Within r2SCAN meta-GGA, Rh₇Sc₄P₆ (space group #229) is found to have a Sc 3d PDOS at E_F (states/eV/Sc atom) of 0.35, a Rh 4d PDOS at E_F (states/eV/Rh atom) of 0.50 and a P 3p PDOS at E_F (states/eV/P atom) of 0.23. Within r2SCAN meta-GGA, AgPt₄Y (space group #216) is found to have an Y 4d PDOS at E_F (states/eV/Y atom) of 0.70, a Pt 5d PDOS at E_F (states/eV/Pt atom) of 0.72 and an Ag 4d PDOS at E_F (states/eV/Ag atom) of 0.027.